Relaxed structures from a DFT study of interstitial B at the Σ5 (210)[001] symmetric tilt grain boundary in fluorite NiSi2

They can include metastable forms and reference structures, such as a clean host or a free molecule. Learned potentials proposed many of the starting structures, and made any amorphous part.

A slab (1 B, 84 Ni and 168 Si atoms), relaxed in r2SCAN with the first 42 atoms held:
253
Lattice="10.7722 0 0 5.3861 12.0437 0 0 0 38.74" pbc="T T F"
Si 4.012 5.509 17.195
Si 6.872 5.541 17.186
Si 9.374 5.605 17.165
Si 12.158 5.59 17.237
Si 12.091 11.531 17.195
Si 6.681 11.626 17.165
Si 9.465 11.612 17.237
Si 14.951 11.562 17.186
Ni 5.518 3.776 17.561
Ni 10.69 3.77 17.592
Ni 7.997 9.792 17.592
Ni 13.597 9.798 17.561
Si 9.658 1.778 18.172
Si 6.965 7.8 18.172
Si 6.601 1.78 18.279
Si 3.908 7.803 18.279
Si 2.777 2.06 18.673
Si 10.856 8.082 18.673
Si 12.164 4.05 19.293
Si 4.039 4.059 19.288
Ni 2.717 5.968 19.281
Si 9.471 10.072 19.293
Si 12.118 10.081 19.288
Ni 10.796 11.989 19.281
Si 9.286 4.133 19.361
Si 6.593 10.155 19.361
Si 6.804 3.947 19.474
Si 14.883 9.969 19.474
Ni 10.624 0.05 19.753
Ni 7.931 6.073 19.753
Si 1.223 1.742 20.458
Si 4.324 1.721 20.476
Ni 6.716 1.801 20.549
Si 9.167 1.834 20.487
Si 12.403 7.743 20.476
Ni 4.023 7.823 20.549
Si 9.302 7.764 20.458
Si 6.474 7.856 20.487
Ni 10.736 3.636 21.116
Ni 8.043 9.658 21.116
Ni 5.267 3.76 21.173
Ni 13.346 9.782 21.173
Si 1.3 1.795 6.432
Si 7.195 7.782 6.713
Si 9.758 2.29 6.774
Ni 10.725 0.08 7.103
Si 8.87 9.466 7.224
Ni 2.6 5.279 7.319
Si 11.519 4.035 7.412
B 7.929 5.996 7.391
Si 4.475 4.163 7.529
Si 14.766 10.245 7.533
Si 6.614 10.265 7.494
Si 12.39 10.075 7.612
Si 6.847 4.253 7.663
Ni 9.205 4.324 7.685
Ni 10.397 11.021 7.661
Ni 2.782 2.613 8.046
Ni 7.943 2.248 8.235
Ni 5.386 8.42 8.158
Ni 10.802 8.473 8.183
Si 6.63 0.41 8.623
Si 4.033 0.736 8.61
Si 4.032 6.54 8.59
Si 9.505 6.555 8.624
Si 12.11 6.608 8.596
Si 1.443 0.7 8.701
Si 9.329 0.53 8.778
Si 6.651 6.644 8.88
Ni 8.128 10.864 9.291
Ni 10.801 4.811 9.519
Ni 13.515 10.789 9.538
Ni 5.459 4.831 9.551
Si 1.387 3.03 9.894
Si 4.072 3.041 9.903
Si 9.395 3.039 9.863
Si 4.066 8.986 9.912
Si 12.148 8.988 9.943
Si 6.766 9.058 9.897
Si 9.443 9.052 9.9
Si 6.736 2.991 9.977
Ni 5.35 1.21 10.532
Ni 10.811 1.214 10.511
Ni 13.486 7.206 10.511
Ni 8.125 7.257 10.574
Si 6.772 11.447 11.087
Si 9.435 11.444 11.104
Si 12.106 11.476 11.143
Si 9.439 5.447 11.165
Si 12.153 5.44 11.162
Si 4.041 5.452 11.169
Si 6.797 5.451 11.224
Si 14.867 11.463 11.181
Ni 5.438 9.639 11.736
Ni 2.719 3.622 11.769
Ni 8.105 3.615 11.778
Ni 10.789 9.659 11.777
Si 1.359 1.84 12.317
Si 4.054 1.816 12.325
Si 6.726 1.815 12.301
Si 9.467 1.828 12.294
Si 4.059 7.841 12.293
Si 12.148 7.844 12.3
Si 6.764 7.855 12.344
Si 9.453 7.865 12.346
Ni 2.703 0.027 12.919
Ni 8.088 0.053 12.941
Ni 5.396 6.067 12.975
Ni 10.806 6.074 12.968
Si 6.738 4.25 13.538
Si 9.465 4.269 13.524
Si 6.764 10.28 13.523
Si 14.826 10.28 13.503
Si 4.06 4.25 13.57
Si 12.135 4.259 13.564
Si 9.439 10.285 13.565
Si 12.136 10.284 13.568
Ni 5.407 2.426 14.094
Ni 10.784 2.447 14.095
Ni 8.095 8.473 14.117
Ni 13.494 8.459 14.073
Si 6.763 0.649 14.746
Si 1.378 0.682 14.738
Si 9.422 0.669 14.732
Si 6.737 6.688 14.75
Si 4.034 0.67 14.76
Si 4.062 6.678 14.756
Si 9.463 6.713 14.761
Si 12.127 6.703 14.782
Ni 8.1 4.904 15.278
Ni 5.394 10.928 15.268
Ni 2.706 4.898 15.361
Ni 10.783 10.926 15.363
Si 4.079 3.056 15.946
Si 6.774 3.055 15.863
Si 9.425 3.093 15.854
Si 4.079 9.081 15.857
Si 6.725 9.125 15.862
Si 12.161 9.083 15.936
Si 12.109 3.088 15.954
Si 9.421 9.113 15.964
Ni 2.689 1.302 16.547
Ni 8.097 1.271 16.564
Ni 5.402 7.296 16.566
Ni 10.774 7.329 16.559
Si 12.156 5.449 21.508
Si 4.002 5.647 21.487
Si 9.463 11.47 21.507
Si 12.081 11.669 21.487
Si 9.383 5.471 21.585
Si 6.69 11.493 21.585
Si 6.712 5.464 21.665
Si 14.791 11.485 21.666
Ni 2.716 1.215 22.196
Ni 10.795 7.237 22.197
Ni 8.157 1.228 22.425
Ni 5.464 7.25 22.425
Si 1.356 3.011 22.842
Si 6.721 3.004 22.783
Si 9.434 9.033 22.842
Si 14.801 9.027 22.783
Si 4.016 3.033 22.877
Si 9.463 3.026 22.933
Si 6.77 9.048 22.933
Si 12.095 9.054 22.876
Ni 8.104 4.831 23.442
Ni 2.672 4.867 23.364
Ni 5.411 10.853 23.442
Ni 10.751 10.889 23.364
Si 1.388 0.596 24.016
Si 4.038 0.62 24.006
Si 9.467 6.617 24.016
Si 12.117 6.641 24.007
Si 6.736 0.591 24.079
Si 9.473 0.591 24.109
Si 4.043 6.613 24.079
Si 6.779 6.613 24.11
Ni 5.387 2.394 24.643
Ni 13.465 8.416 24.643
Ni 10.85 2.389 24.69
Ni 8.157 8.41 24.691
Si 4.048 4.213 25.195
Si 6.739 4.181 25.232
Si 9.46 4.191 25.241
Si 12.16 4.219 25.221
Si 6.767 10.213 25.241
Si 9.467 10.241 25.221
Si 12.127 10.235 25.195
Si 14.818 10.203 25.232
Ni 10.802 6.004 25.79
Ni 8.11 12.026 25.789
Ni 5.392 5.978 25.869
Ni 13.471 12 25.869
Si 4.072 1.769 26.446
Si 12.151 7.791 26.445
Si 1.394 1.757 26.468
Si 6.736 1.776 26.458
Si 9.443 1.756 26.452
Si 4.043 7.798 26.458
Si 6.75 7.778 26.452
Si 9.473 7.779 26.468
Ni 2.746 3.577 27.004
Ni 8.095 3.55 27.009
Ni 5.402 9.572 27.009
Ni 10.825 9.598 27.003
Si 9.423 5.381 27.587
Si 12.162 5.386 27.581
Si 6.73 11.403 27.587
Si 9.469 11.408 27.581
Si 6.748 5.339 27.678
Si 4.068 5.362 27.678
Si 12.148 11.384 27.678
Si 14.827 11.361 27.678
Ni 10.784 1.12 28.191
Ni 5.408 1.159 28.22
Ni 8.091 7.142 28.191
Ni 13.487 7.181 28.22
Si 1.337 2.936 28.802
Si 9.416 8.958 28.802
Si 4.051 2.943 28.889
Si 9.451 2.912 28.853
Si 6.758 8.934 28.853
Si 12.13 8.965 28.889
Si 6.77 2.967 28.96
Si 4.077 8.989 28.96
Ni 10.787 4.751 29.221
Ni 8.094 10.773 29.221
Ni 5.402 4.742 29.411
Ni 13.481 10.764 29.411
Si 3.984 0.49 29.996
Si 6.825 0.529 30.021
Si 12.063 6.512 29.996
Si 4.132 6.551 30.021
Si 9.498 0.49 30.105
Si 6.805 6.512 30.105
Si 1.238 0.382 30.211
Si 9.317 6.404 30.211
Ni 2.581 2.253 30.549
Ni 10.66 8.275 30.549
Ni 8.193 2.323 30.627
Ni 5.5 8.345 30.627
Si 9.596 4.099 31.179
Si 12.042 4.114 31.161
Si 6.903 10.121 31.179
Si 9.349 10.136 31.161
Si 4.047 4.039 31.254
Si 12.126 10.061 31.254
Ni 2.7 5.903 31.626
Ni 10.779 11.924 31.626
Si 6.528 1.871 32.075
Si 3.835 7.893 32.075
Si 4.156 1.774 32.237
Si 12.234 7.796 32.237

A slab (84 Ni and 168 Si atoms), relaxed in r2SCAN with the first 42 atoms held:
252
Lattice="10.7722 0 0 5.3861 12.0437 0 0 0 38.74" pbc="T T F"
Si 4.012 5.509 17.195
Si 6.872 5.541 17.186
Si 9.374 5.605 17.165
Si 12.158 5.59 17.237
Si 12.091 11.531 17.195
Si 6.681 11.626 17.165
Si 9.465 11.612 17.237
Si 14.951 11.562 17.186
Ni 5.518 3.776 17.561
Ni 10.69 3.77 17.592
Ni 7.997 9.792 17.592
Ni 13.597 9.798 17.561
Si 9.658 1.778 18.172
Si 6.965 7.8 18.172
Si 6.601 1.78 18.279
Si 3.908 7.803 18.279
Si 2.777 2.06 18.673
Si 10.856 8.082 18.673
Si 12.164 4.05 19.293
Si 4.039 4.059 19.288
Ni 2.717 5.968 19.281
Si 9.471 10.072 19.293
Si 12.118 10.081 19.288
Ni 10.796 11.989 19.281
Si 9.286 4.133 19.361
Si 6.593 10.155 19.361
Si 6.804 3.947 19.474
Si 14.883 9.969 19.474
Ni 10.624 0.05 19.753
Ni 7.931 6.073 19.753
Si 1.223 1.742 20.458
Si 4.324 1.721 20.476
Ni 6.716 1.801 20.549
Si 9.167 1.834 20.487
Si 12.403 7.743 20.476
Ni 4.023 7.823 20.549
Si 9.302 7.764 20.458
Si 6.474 7.856 20.487
Ni 10.736 3.636 21.116
Ni 8.043 9.658 21.116
Ni 5.267 3.76 21.173
Ni 13.346 9.782 21.173
Si 1.321 1.73 6.45
Si 6.949 8.048 6.453
Si 9.759 2.156 6.816
Ni 10.751 0.013 7.135
Ni 7.93 6.11 7.062
Si 8.88 9.287 7.276
Si 11.614 3.96 7.496
Si 4.286 4.244 7.542
Si 6.575 10.171 7.52
Si 6.767 4.219 7.628
Si 12.371 10.045 7.616
Si 14.73 10.232 7.561
Ni 9.303 4.17 7.713
Ni 10.34 10.909 7.746
Ni 2.736 2.55 8.102
Ni 7.906 2.23 8.218
Ni 5.261 8.399 8.211
Ni 10.839 8.397 8.184
Si 3.95 6.514 8.494
Si 6.59 0.399 8.629
Si 4.013 0.682 8.631
Si 9.477 6.513 8.629
Si 12.198 6.56 8.582
Si 1.44 0.653 8.734
Si 9.318 0.512 8.781
Si 6.669 6.662 8.76
Ni 8.128 10.786 9.259
Ni 10.841 4.823 9.514
Ni 5.431 4.854 9.524
Ni 13.475 10.805 9.549
Si 9.414 3.025 9.829
Si 1.382 3.004 9.931
Si 6.702 3.002 9.947
Si 4.056 3.06 9.91
Si 6.714 9.026 9.901
Si 9.475 9.014 9.906
Si 4.029 9.01 9.968
Si 12.145 8.966 9.961
Ni 5.322 1.213 10.529
Ni 10.8 1.188 10.524
Ni 8.108 7.242 10.54
Ni 13.494 7.188 10.548
Si 9.436 5.445 11.144
Si 6.779 11.423 11.079
Si 9.422 11.428 11.088
Si 4.051 5.44 11.184
Si 12.157 5.44 11.176
Si 6.778 5.453 11.185
Si 12.079 11.484 11.158
Si 14.849 11.455 11.192
Ni 8.103 3.612 11.741
Ni 2.71 3.621 11.788
Ni 5.433 9.646 11.763
Ni 10.784 9.653 11.788
Si 1.356 1.825 12.325
Si 4.043 1.814 12.329
Si 6.722 1.819 12.285
Si 9.453 1.823 12.297
Si 4.068 7.83 12.307
Si 6.762 7.843 12.327
Si 12.139 7.837 12.316
Si 9.433 7.854 12.33
Ni 2.706 0.016 12.916
Ni 8.073 0.05 12.95
Ni 5.406 6.057 12.983
Ni 10.788 6.07 12.964
Si 6.748 4.248 13.521
Si 9.452 4.261 13.508
Si 6.761 10.281 13.534
Si 14.82 10.284 13.515
Si 4.059 4.251 13.576
Si 12.126 4.26 13.573
Si 9.436 10.277 13.57
Si 12.13 10.279 13.575
Ni 5.411 2.43 14.087
Ni 10.776 2.444 14.095
Ni 8.088 8.466 14.111
Ni 13.493 8.455 14.077
Si 1.375 0.677 14.734
Si 9.417 0.668 14.733
Si 4.037 0.669 14.753
Si 6.756 0.651 14.751
Si 4.065 6.674 14.756
Si 6.736 6.681 14.752
Si 9.457 6.71 14.762
Si 12.119 6.7 14.777
Ni 8.101 4.898 15.277
Ni 5.39 10.93 15.279
Ni 2.702 4.902 15.364
Ni 10.779 10.924 15.368
Si 4.08 3.059 15.943
Si 6.773 3.055 15.859
Si 9.425 3.092 15.854
Si 4.077 9.077 15.859
Si 6.724 9.123 15.86
Si 12.16 9.082 15.938
Si 12.105 3.088 15.952
Si 9.417 9.11 15.96
Ni 2.69 1.302 16.54
Ni 8.096 1.271 16.565
Ni 5.403 7.296 16.569
Ni 10.773 7.329 16.558
Si 12.157 5.449 21.508
Si 4.001 5.647 21.487
Si 9.464 11.47 21.507
Si 12.081 11.669 21.487
Si 9.383 5.472 21.586
Si 6.691 11.493 21.585
Si 6.712 5.464 21.665
Si 14.791 11.485 21.666
Ni 2.716 1.215 22.195
Ni 10.795 7.237 22.197
Ni 8.157 1.228 22.424
Ni 5.464 7.25 22.425
Si 1.356 3.011 22.843
Si 6.721 3.004 22.782
Si 9.435 9.033 22.842
Si 14.801 9.026 22.782
Si 4.016 3.033 22.877
Si 9.463 3.026 22.933
Si 6.77 9.048 22.933
Si 12.095 9.054 22.876
Ni 8.104 4.831 23.442
Ni 2.672 4.867 23.365
Ni 5.411 10.853 23.442
Ni 10.752 10.889 23.364
Si 1.389 0.596 24.016
Si 4.038 0.62 24.006
Si 9.468 6.617 24.016
Si 12.117 6.641 24.007
Si 6.736 0.591 24.079
Si 9.473 0.591 24.109
Si 4.043 6.612 24.079
Si 6.78 6.613 24.11
Ni 5.387 2.394 24.643
Ni 13.466 8.416 24.643
Ni 10.85 2.388 24.69
Ni 8.157 8.41 24.69
Si 4.048 4.213 25.195
Si 6.739 4.181 25.232
Si 9.46 4.191 25.241
Si 12.16 4.218 25.221
Si 6.767 10.213 25.241
Si 9.467 10.24 25.22
Si 12.128 10.234 25.195
Si 14.818 10.202 25.232
Ni 10.802 6.003 25.79
Ni 8.11 12.026 25.789
Ni 5.393 5.978 25.869
Ni 13.472 12 25.869
Si 4.072 1.768 26.445
Si 12.151 7.79 26.445
Si 1.395 1.757 26.468
Si 6.737 1.776 26.458
Si 9.444 1.756 26.452
Si 4.044 7.798 26.458
Si 6.751 7.777 26.452
Si 9.474 7.778 26.468
Ni 8.096 3.55 27.009
Ni 2.746 3.576 27.003
Ni 5.403 9.572 27.009
Ni 10.825 9.598 27.003
Si 9.423 5.38 27.587
Si 12.162 5.385 27.581
Si 6.731 11.402 27.587
Si 9.469 11.407 27.581
Si 6.748 5.339 27.678
Si 4.069 5.362 27.678
Si 12.148 11.384 27.678
Si 14.828 11.361 27.677
Ni 10.785 1.12 28.191
Ni 5.409 1.158 28.22
Ni 8.091 7.141 28.191
Ni 13.488 7.18 28.22
Si 1.337 2.936 28.802
Si 9.416 8.957 28.802
Si 4.051 2.943 28.889
Si 9.451 2.912 28.853
Si 6.758 8.934 28.852
Si 12.13 8.965 28.889
Si 6.77 2.966 28.96
Si 4.077 8.988 28.96
Ni 10.788 4.751 29.221
Ni 8.095 10.773 29.22
Ni 5.402 4.742 29.411
Ni 13.481 10.764 29.411
Si 3.985 0.489 29.995
Si 6.825 0.529 30.021
Si 12.064 6.511 29.995
Si 4.132 6.551 30.021
Si 9.498 0.49 30.105
Si 6.805 6.512 30.105
Si 1.238 0.382 30.211
Si 9.317 6.403 30.211
Ni 2.581 2.252 30.549
Ni 10.66 8.274 30.549
Ni 8.193 2.323 30.626
Ni 5.5 8.345 30.626
Si 9.596 4.099 31.179
Si 12.043 4.113 31.161
Si 6.903 10.121 31.179
Si 9.35 10.135 31.16
Si 4.048 4.039 31.254
Si 12.127 10.061 31.254
Ni 2.7 5.902 31.626
Ni 10.779 11.924 31.626
Si 6.528 1.87 32.075
Si 3.835 7.893 32.074
Si 4.156 1.774 32.236
Si 12.235 7.795 32.236

A slab (84 Ni and 168 Si atoms), relaxed in r2SCAN with the first 42 atoms held:
252
Lattice="10.7722 0 0 5.3861 12.0437 0 0 0 38.74" pbc="T T F"
Si 4.012 5.509 17.195
Si 6.872 5.541 17.186
Si 9.374 5.605 17.165
Si 12.158 5.59 17.237
Si 12.091 11.531 17.195
Si 6.681 11.626 17.165
Si 9.465 11.612 17.237
Si 14.951 11.562 17.186
Ni 5.518 3.776 17.561
Ni 10.69 3.77 17.592
Ni 7.997 9.792 17.592
Ni 13.597 9.798 17.561
Si 9.658 1.778 18.172
Si 6.965 7.8 18.172
Si 6.601 1.78 18.279
Si 3.908 7.803 18.279
Si 2.777 2.06 18.673
Si 10.856 8.082 18.673
Si 12.164 4.05 19.293
Si 4.039 4.059 19.288
Ni 2.717 5.968 19.281
Si 9.471 10.072 19.293
Si 12.118 10.081 19.288
Ni 10.796 11.989 19.281
Si 9.286 4.133 19.361
Si 6.593 10.155 19.361
Si 6.804 3.947 19.474
Si 14.883 9.969 19.474
Ni 10.624 0.05 19.753
Ni 7.931 6.073 19.753
Si 1.223 1.742 20.458
Si 4.324 1.721 20.476
Ni 6.716 1.801 20.549
Si 9.167 1.834 20.487
Si 12.403 7.743 20.476
Ni 4.023 7.823 20.549
Si 9.302 7.764 20.458
Si 6.474 7.856 20.487
Ni 10.736 3.636 21.116
Ni 8.043 9.658 21.116
Ni 5.267 3.76 21.173
Ni 13.346 9.782 21.173
Si 1.319 1.725 6.446
Si 7.039 8.046 6.485
Si 9.762 2.183 6.799
Ni 10.736 0.028 7.137
Ni 2.592 5.213 7.336
Si 8.869 9.3 7.308
Si 11.514 3.972 7.415
Si 4.477 4.107 7.51
Si 6.581 10.197 7.539
Si 12.364 10.03 7.632
Si 14.744 10.215 7.568
Si 6.852 4.197 7.686
Ni 9.222 4.205 7.742
Ni 10.34 10.918 7.742
Ni 2.777 2.572 8.077
Ni 5.317 8.381 8.213
Ni 10.802 8.398 8.198
Ni 7.939 2.195 8.256
Si 6.6 0.38 8.639
Si 4.028 0.707 8.62
Si 3.997 6.52 8.607
Si 9.455 6.469 8.571
Si 6.849 6.627 8.583
Si 12.139 6.567 8.635
Si 1.447 0.671 8.725
Si 9.329 0.496 8.797
Ni 8.136 10.834 9.28
Ni 10.794 4.775 9.522
Ni 5.496 4.871 9.499
Ni 13.49 10.772 9.553
Si 1.385 3.001 9.91
Si 9.395 3 9.877
Si 4.086 3.063 9.903
Si 4.045 8.971 9.945
Si 6.735 9.034 9.903
Si 9.46 9.039 9.921
Si 6.722 2.994 9.975
Si 12.132 8.964 9.961
Ni 5.336 1.213 10.539
Ni 10.812 1.174 10.53
Ni 8.117 7.228 10.51
Ni 13.472 7.196 10.553
Si 4.071 5.457 11.138
Si 6.781 11.419 11.093
Si 9.426 11.44 11.105
Si 9.431 5.437 11.159
Si 12.14 5.428 11.159
Si 6.793 5.451 11.2
Si 14.855 11.443 11.196
Si 12.091 11.474 11.158
Ni 2.732 3.633 11.762
Ni 8.099 3.602 11.779
Ni 5.433 9.632 11.758
Ni 10.78 9.657 11.795
Si 1.37 1.833 12.314
Si 4.044 1.814 12.33
Si 6.722 1.81 12.308
Si 9.461 1.816 12.301
Si 4.057 7.83 12.312
Si 6.763 7.828 12.306
Si 9.437 7.845 12.315
Si 12.138 7.838 12.322
Ni 2.704 0.02 12.929
Ni 8.079 0.044 12.954
Ni 5.396 6.053 12.975
Ni 10.791 6.067 12.965
Si 6.736 4.245 13.532
Si 9.458 4.26 13.519
Si 6.76 10.281 13.53
Si 14.823 10.275 13.514
Si 4.057 4.248 13.572
Si 12.139 4.261 13.562
Si 9.435 10.28 13.575
Si 12.129 10.276 13.578
Ni 5.401 2.424 14.098
Ni 10.791 2.446 14.09
Ni 8.086 8.459 14.093
Ni 13.49 8.457 14.085
Si 1.377 0.676 14.74
Si 9.425 0.668 14.731
Si 6.733 6.679 14.746
Si 6.756 0.647 14.752
Si 4.034 0.666 14.763
Si 4.064 6.672 14.752
Si 9.458 6.709 14.761
Si 12.118 6.699 14.776
Ni 8.099 4.9 15.28
Ni 5.392 10.926 15.279
Ni 2.703 4.902 15.364
Ni 10.779 10.921 15.372
Si 4.076 3.058 15.947
Si 6.772 3.054 15.861
Si 9.429 3.093 15.851
Si 4.077 9.077 15.861
Si 6.728 9.118 15.855
Si 12.16 9.08 15.942
Si 12.109 3.088 15.952
Si 9.415 9.105 15.955
Ni 2.688 1.302 16.547
Ni 8.098 1.273 16.561
Ni 5.404 7.295 16.566
Ni 10.771 7.328 16.558
Si 12.157 5.449 21.508
Si 4.001 5.647 21.487
Si 9.464 11.47 21.508
Si 12.081 11.669 21.486
Si 9.384 5.472 21.586
Si 6.691 11.493 21.585
Si 6.712 5.463 21.665
Si 14.791 11.485 21.666
Ni 2.716 1.215 22.196
Ni 10.795 7.237 22.197
Ni 8.157 1.228 22.424
Ni 5.464 7.25 22.425
Si 1.356 3.01 22.842
Si 6.721 3.004 22.782
Si 9.435 9.033 22.842
Si 14.801 9.026 22.782
Si 4.016 3.032 22.877
Si 9.463 3.026 22.933
Si 6.771 9.047 22.933
Si 12.095 9.054 22.877
Ni 8.104 4.831 23.442
Ni 2.673 4.866 23.365
Ni 5.411 10.852 23.441
Ni 10.752 10.888 23.364
Si 1.389 0.595 24.016
Si 4.038 0.619 24.006
Si 9.468 6.616 24.016
Si 12.117 6.64 24.006
Si 6.737 0.59 24.079
Si 9.473 0.59 24.109
Si 4.044 6.612 24.079
Si 6.78 6.612 24.109
Ni 5.387 2.393 24.643
Ni 13.466 8.415 24.643
Ni 10.85 2.387 24.69
Ni 8.158 8.409 24.69
Si 4.049 4.212 25.195
Si 6.74 4.18 25.232
Si 9.46 4.19 25.241
Si 12.161 4.217 25.221
Si 6.768 10.212 25.241
Si 9.468 10.239 25.22
Si 12.128 10.234 25.195
Si 14.819 10.201 25.232
Ni 10.803 6.002 25.789
Ni 8.11 12.024 25.789
Ni 5.393 5.977 25.869
Ni 13.472 11.999 25.869
Si 4.073 1.767 26.445
Si 12.152 7.789 26.445
Si 1.395 1.755 26.467
Si 6.737 1.775 26.458
Si 9.444 1.754 26.452
Si 4.044 7.796 26.458
Si 6.751 7.776 26.451
Si 9.474 7.777 26.467
Ni 8.096 3.549 27.009
Ni 2.747 3.575 27.003
Ni 5.404 9.571 27.009
Ni 10.826 9.597 27.003
Si 9.424 5.379 27.587
Si 12.163 5.384 27.581
Si 6.731 11.401 27.587
Si 9.47 11.406 27.58
Si 6.749 5.337 27.677
Si 4.069 5.361 27.678
Si 12.149 11.382 27.678
Si 14.828 11.359 27.677
Ni 10.785 1.118 28.191
Ni 5.409 1.157 28.22
Ni 8.092 7.14 28.191
Ni 13.488 7.179 28.22
Si 1.338 2.934 28.802
Si 9.417 8.956 28.802
Si 4.052 2.941 28.889
Si 9.452 2.91 28.852
Si 6.759 8.932 28.852
Si 12.131 8.963 28.889
Si 6.771 2.965 28.96
Si 4.078 8.986 28.96
Ni 10.788 4.749 29.221
Ni 8.095 10.771 29.22
Ni 5.403 4.74 29.411
Ni 13.482 10.762 29.411
Si 3.986 0.488 29.995
Si 6.826 0.527 30.021
Si 4.133 6.549 30.021
Si 12.065 6.509 29.995
Si 9.499 0.488 30.105
Si 6.806 6.51 30.105
Si 1.239 0.38 30.211
Si 9.318 6.402 30.211
Ni 2.582 2.251 30.549
Ni 10.661 8.272 30.549
Ni 8.194 2.321 30.626
Ni 5.501 8.343 30.626
Si 9.597 4.097 31.179
Si 12.043 4.112 31.161
Si 6.904 10.119 31.179
Si 9.35 10.133 31.16
Si 4.048 4.037 31.254
Si 12.127 10.059 31.253
Ni 2.701 5.9 31.626
Ni 10.78 11.922 31.626
Si 6.529 1.869 32.074
Si 3.836 7.891 32.074
Si 4.157 1.772 32.237
Si 12.235 7.794 32.237
